LuMgNO (P4/mmm) (on the lattice of LuFeNO) was studied in vdW-DF2, where its theoretical smallest direct gap equals 1.080 eV.